Within LAK, BaRhIn2 in Cmcm (r2SCAN structure, axes a < c < b) is found to have a ballistic conductance per area (across the (001) plane) of 0.376 ×10¹⁵ S/m², a ballistic conductance per area (across the (100) plane) of 0.432 ×10¹⁵ S/m², a ballistic conductance per area (across the (010) plane) of 0.244 ×10¹⁵ S/m², a ballistic conductance per area (across the (110) plane) of 0.416 ×10¹⁵ S/m², a ballistic conductance per area (across the (101) plane) of 0.410 ×10¹⁵ S/m² and a ballistic conductance per area (across the (011) plane) of 0.356 ×10¹⁵ S/m².